- platinum digermanide (PtGe2) in Pnnm: optB86b-vdW formation energy per atom -0.34 eV per atom
- Sb1 Sc6 Se4 in C2/m: DFT-r2SCAN formation energy per atom -1.47 eV per atom